We ran r2SCAN on interstitial H (charge 0; as H on metal; nearest metals Zn at 1.8 Å, Zn at 1.8 Å, Zn at 2.8 Å, Ga at 3.1 Å and Ga at 3.1 Å) in low-density a-InGaZnO4 (ρ = 5.53 g/cm³) (remark: not checked against measurements; a learned potential made the glass; the structure isn't a minimum in HSE06; this form is never the stable one in HSE06) and found that its RMS field spread σB of the whole In, Ga and H EPR hyperfine pattern about its center of gravity is 12.9 mT, its second-moment width √M2 of the full In, Ga and H ESR hyperfine envelope omitting the nucleus with the largest share of M2 is 3.6 mT and its normalized participation ratio of the spin density (~170-atom cell) is 0.040.